Calculated properties

Compound & Symmetry & Theory & Energy above the convex hull [meV/atom] & Cohesive energy [eV per atom] & ρ_calc [g/cm³] & E_form (SOC) [eV per atom] \\
\hline
Ra₂Mg₃H₁₀ & No. 12 & DFT (r2SCAN) & 0.0 & 2.53 & 4.41 & -0.431 \\